Calculated properties

At the DFT (r2SCAN) level, cleavage on the (210) plane of cubic Ir in Fm-3m, no. 225 (interlayer spacing 0.86 Å at the cleavage plane) shows an unrelaxed E_sep (opening δ = 0.15 Å) of 0.208 J m-2, an unrelaxed E_sep (opening δ = 0.3 Å) of 0.693 J m-2, an unrelaxed E_sep (opening δ = 0.45 Å) of 1.290 J m-2, an unrelaxed E_sep (opening δ = 0.5 Å) of 1.497 J m-2, an unrelaxed E_sep (opening δ = 0.6 Å) of 1.909 J m-2 and an unrelaxed E_sep (opening δ = 0.8 Å) of 2.696 J m-2.